Simulation summary

Task: estimate the HSE06 result for V_O in amorphous In-Ga-O (In:Ga = 1:2 at. ratio) (4 sites averaged, 2 In and 2 Ga around the O site) (remark: a learned potential made the glass; not checked against measurements; the RPA puts such levels lower in energy; some of its traps are shallow in r2SCAN, and may ionise in a larger cell).
Answer: (0/2+) defect level below the bottom of the conduction band -0.35 eV and +2/0 defect level depth below the conduction band edge (positive = below E_C), after any hop to a lower-energy site in each charge state -0.29 eV

Task: estimate the r²SCAN+rVV10 result for a substrate-free ZrO2 film with a thickness of 8 cation layers, cut parallel to the (011) plane of the polar Pca21 crystal (polar along c, 1 × (2 N in place of 3 O) on each face of the 38 Å² cell) (remark: not checked against measurements).
Answer: interplanar spacing of cation planes 1 and 2, indexed from the surface the polarization points toward 1.630 Å and interplanar spacing of cation planes 3 and 4, indexed from the surface the polarization points toward 1.707 Å

Task: estimate the LAK on r²SCAN+rVV10 geometries result for 2H-MoS2 (P63/mmc) substitutionally doped with rhenium to 7.7×10²⁰ cm⁻³ (4.17% of the molybdenum sites) (bulk layered compound, periodic impurities in the neutral charge state, lattice vectors from r2SCAN+rVV10 before doping, SOC off) (remark: not checked against measurements).
Answer: change in VBM energy due to doping, with the host atom cores as reference -0.038 eV, spectral weight P_Km(k) of the valence band edge state 99 %, VBM weight on Re 2.3 %, host-core-aligned shift of the conduction band minimum (CBM) with doping -0.043 eV, conduction-band-edge spectral weight after doping 95 % and Re contribution to the conduction band minimum 7.1 %

Task: estimate the r²SCAN+rVV10 result for the band of the symmetric C-H stretch of CH2 bonded to C and Zn (one mode per cell) at the reacting site after the step Hf-O-H* + ZnEt2 → Hf-O-ZnEt* + C2H6 (earlier: HfCl4 binds at O-H and loses Cl as HCl, then H2O replaces the grafted group's Cl with OH, releasing HCl (three times)) on alpha-cristobalite SiO2 (101) surface carrying 4.9 × 10¹⁴ single silanols/cm² (1.6 nm² surface cell) (remark: not checked against measurements; the product may have lower forms).
Answer: integrated IR absorption intensity per cell, polarised along the surface normal 8.4 km/mol

Q: What does HISS give for interstitial H in amorphous In-Ge oxide (In:Ge = 5:1) (155-atom sample no. 3, Fermi level at the conduction band minimum, against ½H2) (remark: a learned potential made the glass; not checked against measurements)?
A: The formation energy of the energetically most favourable site, charge +1 is -0.91 eV, the minimum formation energy across sites in the -1 charge state, excluding non-hydride configurations at -1 is 0.55 eV and the minimum formation energy across sites in the -1 charge state (O–H configuration with two electrons trapped nearby) is -0.08 eV.

Task: estimate the HSE06 (partly with r²SCAN force constants) + T-matrix and Boltzmann transport result for V on Ga's site in β-Ga2O3 [C2/m] (octahedral Ga site, charge +2, no free-carrier scattering, 1e20 defects/cm³) (remark: the same calculation in r2SCAN missed its lab check on dopants that give free carriers; the defect's scattering is probably a little low; the change in the bonds probably reaches beyond the atoms calculated; the longest shear waves are probably too slow).
Answer: ⟨τ_ph-def⁻¹⟩ at 1 THz 1.5 ns⁻¹

Task: estimate the r2SCAN result for an In atom (bonded to 6 O; 3.85 Å from the defect) at an O vacancy (charge +2; the missing O was bonded to 4 In; nearest metals In at 2.3 Å, In at 2.4 Å, In at 2.6 Å, In at 2.7 Å and Ga at 3.3 Å) in amorphous In-Ga-Zn oxide (In:Ga:Zn = 3:2:1) (remark: not checked against measurements; a learned potential made the glass; the structure isn't a minimum in HSE06; without the cell's charged background, about 0.2 eV higher per unit of positive charge; with the core hole its sign may differ).
Answer: initial-state indium 1s core-electron binding energy minus its mean value in the film without defects 0.55 eV and In 1s binding energy shift without final-state effects, relative to the same atom in the absence of the defect 0.24 eV

Task: estimate the PBEsol result for a cluster of 2 indium atoms on an octahedrally coordinated (1T) HfS2 monolayer (most stable cluster geometry obtained, surface reaction not included) (remark: the same calculation in r2SCAN+rVV10 missed its lab check).
Answer: per-atom dissociation energy of the supported cluster into isolated adatoms -0.09 eV, energy cost of splitting off one atom as an isolated adatom -0.18 eV and per-atom atomisation energy of the adsorbed cluster into gas-phase atoms, leaving the clean slab 2.42 eV